r2SCAN gives Ta on the W site complexed with a H interstitial in 2H-WSe2 (2H polytype, at the measured lattice, charge 0, C2v symmetry) an average distance between the defect H atom and 2 neighboring W atoms of 1.890 angstrom and a total spin moment m_spin of 0 Bohr magnetons.